Simulation summary

Task: estimate the PBEsol result for a (100)-oriented monoclinic BaInGa₂Ge surface [#5] (t_film = 9.7 Å) (remark: doubtful).
Answer: density of states within about 0.2 eV of the Fermi energy 0.374 states/eV per atom

Q: What does LDA give for a (110)-oriented tetragonal V₃Au₂ surface [#139] (t_film = 4.3 Å)?
A: The density of states within about 0.2 eV of the Fermi energy is 0.902 states/eV per atom.

Task: estimate the BLYP result for the (11-20) surface of ZrAuIn [P63/mmc] (7.2 Å film).
Answer: density of states within about 0.2 eV of the Fermi energy 1.015 states/eV per atom

Q: What does HSE03 give for tetragonal Rh₃Cu [#139]?
A: The density of states within about 0.2 eV of the Fermi energy is 0.984 states/eV per atom.

Q: What does r²SCAN+D3(BJ)-ATM give for a (010)-oriented orthorhombic NbV₂C surface [#63] (t_film = 8.8 Å)?
A: The density of states within about 0.2 eV of the Fermi energy is 0.823 states/eV per atom.

Q: What does r²SCAN give for hexagonal plutonium trichloride [#176] (remark: doubtful)?
A: The density of states within about 0.2 eV of the Fermi energy is 1.238 states/eV per atom and the spin polarization near E_F is 100 %.

Task: estimate the HSE06 result for a (111)-oriented L12 Pd₃Ag surface (t_film = 4.5 Å) (remark: doubtful).
Answer: density of states within about 0.2 eV of the Fermi energy 0.929 states/eV per atom

Q: What does HSE06 give for a (100)-oriented tetragonal SrAuZn₃ surface [#107] (t_film = 6.4 Å) (remark: doubtful)?
A: The density of states within about 0.2 eV of the Fermi energy is 0.424 states/eV per atom.

Q: What does PBEsol give for tetragonal Ti₃CuZn₂ [#123]?
A: The density of states within about 0.2 eV of the Fermi energy is 1.162 states/eV per atom.

Task: estimate the HSE12s result for a (010)-oriented orthorhombic Ru₂Co₂NiAl₅ surface [#38] (t_film = 8.1 Å).
Answer: density of states within about 0.2 eV of the Fermi energy 0.315 states/eV per atom, spin polarization near E_F 6.77 % and largest on-site spin moment 1.956 μ_B

Q: What does PBEsol give for the (110) surface of LaYAgCu [F-43m] (10.2 Å film)?
A: The density of states within about 0.2 eV of the Fermi energy is 0.961 states/eV per atom.

Task: estimate the PBEsol result for Fe2IrRh6 [C2/m].
Answer: density of states within about 0.2 eV of the Fermi energy 1.218 states/eV per atom, spin polarization near E_F 20.70 %, Voigt–Reuss–Hill shear modulus 132.3 GPa, polycrystalline Young's modulus (Hill) 341.1 GPa, largest on-site spin moment 2.665 μ_B and Poisson's ratio ν_H in the Hill approximation 0.289

Q: What does PBEsol give for a (100)-oriented monoclinic Sc₆CN₂ surface [#12] (t_film = 6.9 Å)?
A: The density of states within about 0.2 eV of the Fermi energy is 0.884 states/eV per atom.

Q: What does PBEsol give for tetragonal Zr₄TiZn [#123]?
A: The density of states within about 0.2 eV of the Fermi energy is 1.175 states/eV per atom.

Task: estimate the HSE06 result for a (110)-oriented tetragonal Rh₈Ni surface [#139] (t_film = 22.5 Å).
Answer: density of states within about 0.2 eV of the Fermi energy 1.069 states/eV per atom

Q: What does WC give for Mg2Sc3Cu [P4/mmm]?
A: The density of states within about 0.2 eV of the Fermi energy is 1.030 states/eV per atom.